DFT (r2SCAN) predicts that TaRhNiCu [I-4m2] has a ρ(300 K) of 11.9 micro-ohm cm.

DFT (r2SCAN) predicts that AgAsO₃ [C2/m] has a formation energy from the elements of -0.98 eV per atom.

rVV10 gives PbSb₂S₄ [R-3m] an average volume per atom of 25.7 Å3/atom.

hybrid DFT (HSE06) predicts that Hf₂Ti₃VN₆ [P-3m1] has a calculated VBM–CBM gap of 0.00 eV.

DFT-PBEsol predicts that In₃Al₃P₅As [Cm] (in the unit cell of In₃Al₃P₅Sb) has a calculated Eg^dir of 1.253 eV.

r2SCAN+rVV10 predicts that WZr₃Se₄Te₄ [P3m1] (in the unit cell of WMo₃Se₄Te₄) has a mean density of states in a window of roughly ±0.4 eV centred on EF of 0.619 states/eV per atom.

DFT (LDA) predicts that Ga₄AlPN₃Sb [Cm] (remark: doubtful) has a mean density of states in a window of roughly ±0.4 eV centred on EF of 0.104 states/eV per atom.

DFT (LDA) gives Mg₂ZnSSe₂ [P3m1] (remark: doubtful: it includes the strain energy of another functional's geometry) a formation energy from the elements of -1.10 eV per atom.